Calculated properties

Task: estimate the BLYP+D3 result for Se-site P (site 4 of 4) in SnSSe (P3m1) (8.33% P-doped) (remark: doubtful).
Answer: total spin magnetic moment of the cell 1 μ_B